First-principles data

Task: estimate the r2SCAN+rVV10 result for the ligand transfer F* + HI → I* + HF, which hands I to a top Hf atom (originally bonded to 5 F and 3 O) on fluorinated m-HfO$_2$(-111) with 18.3 F/nm² (lateral cell area of 1.31 nm²) (remark: the starting site has a lower form; the surface is metastable, as it has a lower form).
Answer: Bader charge of the reacting Hf atom at the transition state 2.78 e, Bader charge of the reacting F atom at the transition state -0.74 e, Bader charge of the reacting H atom at the transition state 0.77 e and Bader charge of the reacting I atom at the transition state -0.53 e